First-principles data

According to r2SCAN with HSE06 band edges, interstitial H in Ag6SiO4(SeO4) (I41/amd) (in equilibrium with the phases into which the crystal would decompose) (remark: further charges may be stable) has a defect formation energy with EF halfway between the VBM and CBM of 0.87 eV.
At the r2SCAN+rVV10 with HSE06 band edges level, indium incorporated on the cadmium sublattice in HgCdTe₂ (Pmn2₁, #31) (optimal growth conditions for forming the defect) shows a defect formation energy with EF halfway between the VBM and CBM of -0.07 eV.
According to r2SCAN with HSE06 band edges, a silicon vacancy defect in zinc-blende GeSi (optimal growth conditions for forming the defect) has a defect formation energy with EF halfway between the VBM and CBM of 2.93 eV.
According to r2SCAN with HSE06 band edges, an oxygen vacancy defect in Na₄PbO₄ (P1̄, #2) (Wyckoff position 2i (0.01, 0.69, 0.62), at the chemical potential limit that most favours the defect) (remark: further charges may be stable) has a defect formation energy with EF halfway between the VBM and CBM of 0.24 eV.
At the r2SCAN with HSE06 band edges level, an aluminum antisite on the gallium site in luzonite Ga₃AlAs₄ (optimal growth conditions for forming the defect) shows a defect formation energy with EF halfway between the VBM and CBM of 0.02 eV.
According to r2SCAN with HSE06 band edges, silicon incorporated on the aluminum sublattice in TiFeRhAl (F4̄3m, #216) (optimal growth conditions for forming the defect) has a defect formation energy with EF halfway between the VBM and CBM of 1.02 eV.
According to r2SCAN with HSE06 band edges, chlorine incorporated on the oxygen sublattice in γ-Y₂Si₂O₇ (P2₁/c, #14) (site 4e, (x, y, z) = (0.29, 0.55, 0.14), μ limit with the lowest defect E_form) has a defect formation energy with EF halfway between the VBM and CBM of 0.76 eV.
At the r2SCAN+rVV10 with HSE06 band edges level, nitrogen incorporated on the tellurium sublattice in Zn₄TeSe₃ (R3m, #160) (optimal growth conditions for forming the defect) shows a defect formation energy with EF halfway between the VBM and CBM of 0.87 eV.